Computed values

Task: estimate the r2SCAN result for monoclinic C2 Ni2 Y1 (Pm).
Answer: formation energy -0.28 eV/atom

Q: What does r2SCAN+U give for orthorhombic Li6 Mn1 Mo4 Ni2 O16 Sc2 V1 (P222)?
A: The formation energy is -2.25 eV/atom.

Task: estimate the r2SCAN+rVV10 result for triclinic Co1 Ga1 S5 Ta1 (P-1).
Answer: formation energy -0.74 eV/atom

Q: What does r2SCAN give for monoclinic Ge1 O5 Ru2 (P2_1/c)?
A: The formation energy is -1.27 eV/atom.

Task: estimate the r2SCAN result for triclinic Al1 Co2 W3 (P-1).
Answer: formation energy -0.12 eV/atom

Task: estimate the r2SCAN+rVV10 result for monoclinic Be3 P4 Sb2 (P2_1/m).
Answer: formation energy -0.23 eV/atom

Task: estimate the r2SCAN+rVV10 result for tetragonal Ag2 Ge1 Hg2 O5 (P-4).
Answer: formation energy -0.77 eV/atom

Task: estimate the r2SCAN result for trigonal Co2 Ru5 (P-3m1).
Answer: formation energy 0.06 eV/atom

Task: estimate the r2SCAN result for tetragonal C1 Cs2 I1 (I-42d).
Answer: formation energy -0.79 eV/atom

Q: What does r2SCAN+U+rVV10 give for orthorhombic Fe3 In4 Mn1 O12 (Pmmn)?
A: The formation energy is -1.86 eV/atom.

Q: What does vdW-DF-cx give for monoclinic Mo3 Ni1 Te3 (C2/m)?
A: The formation energy is -0.07 eV/atom.

Task: estimate the r2SCAN result for SnSi3 (R-3m).
Answer: formation energy 0.12 eV/atom

Q: What does r2SCAN give for orthorhombic Pd2 Pt1 Zr1 (Cmcm)?
A: The formation energy is -0.95 eV/atom.

Q: What does r2SCAN give for cubic Mn16 Nb7 Sn8 Ta1 (Fm-3m)?
A: The formation energy is -0.11 eV/atom.

Q: What does r2SCAN+rVV10 give for monoclinic F2 Ge2 S3 (P2)?
A: The formation energy is -1.16 eV/atom.

Q: What does r2SCAN give for orthorhombic O1 Zr3 (Pnna)?
A: The formation energy is -1.49 eV/atom.